formula, case, theory, remark, initial-state O 1s core-level binding energy shift relative to the O average in the defect-free film [eV], initial-state oxygen 1s core-electron binding energy minus that of the same atom without the defect [eV]
non-crystalline Ga-Zn oxide of metal composition Ga:Zn = 1:5, "O atom (bonded to 4 Zn; 3.05 Å from the defect) at an O vacancy with one H 2.5 Å away (charge -1; as H on metal; the missing O was bonded to 1 Ga and 3 Zn; the metals nearest to the vacant site are Ga at 1.6 Å, Zn at 1.6 Å, Zn at 1.7 Å, Zn at 2.5 Å and Ga at 3.2 Å)", r2SCAN meta-GGA, "not checked against measurements; a learned potential made the glass; metals trap two of the electrons, and in HSE06 such forms are almost never as stable as charge +1; without the cell's charged background, about 0.2 eV higher per unit of positive charge; with the core hole its sign may differ", 0.11, 0.17